Simulation summary

Compound, System, Theory, Remark, Formation energy of the defect in charge state +1 relative to the same site passivated by hydrogen [eV], Formation energy of the defect in charge state 0 relative to the same site passivated by hydrogen [eV], Formation energy of the defect in charge state -1 relative to the same site passivated by hydrogen [eV]
SiO2 on Si(001) (model 2), "Si dangling bond (backed by three Si, a centre of the Pb family) near the interface, 1.3 Å into the Si from interface 2, Fermi level at the VBM of Si, against H2 molecules", HISS, one site in one model; not checked against measurements, 1.26, 1.19, 2.26